Calculations on an O atom (neighbours Zn at 1.99 Å (which has 4 O), In at 2.01 Å (5 O), In at 2.18 Å (6 O); 3.32 Å from the defect) at an O vacancy (charge 0; the missing O was bonded to 1 In and 3 Zn; nearest metals Zn at 1.6 Å, In at 1.7 Å, Zn at 1.8 Å, Zn at 2.8 Å and Zn at 3.3 Å) in a-InGaZnO<sub>4</sub> with LAK on r2SCAN geometries (remark: such values missed their lab check; a learned potential made the glass; includes a lasting rearrangement of the glass) yield a ¹⁷O quadrupolar coupling constant C_Q of 3.25 MHz and a quadrupolar asymmetry parameter η<sub>Q</sub> of 0.62.